Calculated properties

When ZnZrTe3 (C2/m) is calculated with r2SCAN+rVV10, the net magnetization is 0.0 μ_B/atom. We ran r2SCAN+rVV10 on tetragonal YBiSnO6 (I4mm, no. 107) and found that its net magnetization is 0.0 μ_B/atom. We ran r2SCAN+U on orthorhombic LaCo2F7 (Pnma, no. 62) and found that its net magnetization is 0.0 μ_B/atom. When orthorhombic CuSiO3 (Pbca, no. 61) is calculated with r2SCAN+U+rVV10, the net magnetization is 0.0 μ_B/atom. We ran r²SCAN on hexagonal Fe3SeS2 (P-62m, no. 189) and found that its net magnetization is 0.0 μ_B/atom. We ran r²SCAN on orthorhombic BeCN2 (Pna2_1, no. 33) and found that its net magnetization is 0.0 μ_B/atom. We ran r2SCAN+U on monoclinic ZrV2O6 (Cm, no. 8) and found that its net magnetization is 0.0 μ_B/atom. When rutile HfO2 (P42/mnm) is calculated with r2SCAN+U, the net magnetization is 0.0 μ_B/atom. When tetragonal NaCaAlIrO6 (P4/n, no. 85) is calculated with r2SCANh, the net magnetization is 0.0 μ_B/atom. We ran r2SCAN+rVV10 on cubic BiNbO3 (F-43m, no. 216) and found that its net magnetization is 0.0 μ_B/atom. We ran r2SCAN+U on CoRh2O4 (Fd-3m) and found that its net magnetization is 0.0 μ_B/atom. We ran r²SCAN on orthorhombic Ag4GaVO6 (Pmn2_1, no. 31) and found that its net magnetization is 0.0 μ_B/atom. When trigonal YZnGaO4 (P31m, no. 157) is calculated with r²SCAN, the net magnetization is 0.0 μ_B/atom. When Ni2AlZr2N5 (I4/mmm) is calculated with r²SCAN, the net magnetization is 0.0 μ_B/atom. When monoclinic Ti3MoN5 (P2_1, no. 4) is calculated with r²SCAN, the net magnetization is 0.0 μ_B/atom. We ran r2SCANh on orthorhombic PrY2H6 (Immm, no. 71) (remark: 4f moments left out) and found that its net magnetization is 0.0 μ_B/atom.